Calculated properties

hexagonal GaIrSc(10-10) slab (P-62m, hexagonal), d_slab = 18.2 Å by vdW-DF-C09 (remark: doubtful: it includes the strain energy of another functional's geometry) -> surface energy σ 2.03 J/m2
LuAgTe2 (P-421m), (100) surface, 6.9 Å film by PBEsol -> CBM depth below vacuum 4.16 eV
triclinic barium zinc pyrophosphate (P-1, triclinic), Sr_Ba defect, 1-in-4 replacement by BEEF-vdW (remark: doubtful: it includes the strain energy of another functional's geometry) -> ΔE_sub 0.29 eV
Hf6O (C2/m), P substituting for O, 1 in 4 by r²SCAN -> density of states within about 0.4 eV of the Fermi energy 0.587 states/eV per atom